r2SCAN meta-GGA predicts that GaCo4 (I4/m, #87) has a volume-normalized absorption cross section of a small nanosphere in water (400–700 nm) of 19 μm²/μm³ and a volume-normalized absorption cross section of a small nanosphere in water (700–1350 nm) of 4.4 μm²/μm³.
r2SCAN meta-GGA predicts that GaCo3 (I4/mmm, #139) has a volume-normalized absorption cross section of a small nanosphere in water (400–700 nm) of 21 μm²/μm³ and a volume-normalized absorption cross section of a small nanosphere in water (700–1350 nm) of 4.5 μm²/μm³.
r2SCAN meta-GGA gives Al4Au3Ac2Ge (P-4m2, #115) a volume-normalized absorption cross section of a small nanosphere in water (400–700 nm) of 15 μm²/μm³ and a volume-normalized absorption cross section of a small nanosphere in water (700–1350 nm) of 6.5 μm²/μm³.
r2SCAN meta-GGA gives Al4Au3AgBa2 (P-4m2, #115) a volume-normalized absorption cross section of a small nanosphere in water (400–700 nm) of 25 μm²/μm³ and a volume-normalized absorption cross section of a small nanosphere in water (700–1350 nm) of 4.9 μm²/μm³.
r2SCAN meta-GGA predicts that La3Cu4Sb4O2 (I4/mmm) has a volume-normalized absorption cross section of a small nanosphere in water (400–700 nm) of 14 μm²/μm³ and a volume-normalized absorption cross section of a small nanosphere in water (700–1350 nm) of 6.5 μm²/μm³.
r2SCAN meta-GGA gives Y3PSe2 (Immm, #71) a volume-normalized absorption cross section of a small nanosphere in water (400–700 nm) of 20 μm²/μm³ and a volume-normalized absorption cross section of a small nanosphere in water (700–1350 nm) of 21 μm²/μm³.
r2SCAN meta-GGA gives RuV8Nb3 (R3m, #160) a volume-normalized absorption cross section of a small nanosphere in water (400–700 nm) of 10 μm²/μm³ and a volume-normalized absorption cross section of a small nanosphere in water (700–1350 nm) of 2.9 μm²/μm³.
r2SCAN meta-GGA predicts that ZnRh2Sc3 (P4/mmm, #123) has a volume-normalized absorption cross section of a small nanosphere in water (400–700 nm) of 22 μm²/μm³ and a volume-normalized absorption cross section of a small nanosphere in water (700–1350 nm) of 6.5 μm²/μm³.